Q: What does vdW-DF3-opt1 give for the (101) surface of tetragonal Hf₅Fe₄Zn (#123) (slab thickness = 12.2 Å)?
A: The work function φ is 4.2 eV.

Q: What does PET-OMat-S (machine-learned potential) give for the (110) surface of cubic NbCo₂Cu (#225) (slab thickness = 8.2 Å)?
A: The specific surface energy is 2.1 J m-2.